First-principles data

## cubic diamond (C), substitutional Be dopant neighboring a substitutional Sn dopant, charge -1, spin 1/2, about C3v symmetry, nucleus: C with 4 C at 1.52 to 1.54 Å, 3.51 Å from the atom with the most spin, mean of 3 alike
HSE results
isotropic ¹³C hyperfine coupling constant: 34.6 MHz
axial component b of the carbon-13 hyperfine tensor (A∥ = a + 2b): 2.57 MHz
Voronoi atomic spin population ρ: 0.024 electrons
spin-up minus spin-down s occupation in the atom's PAW sphere: 0.005 electrons
p contribution to the site's PAW-sphere spin magnetisation: 0.012 electrons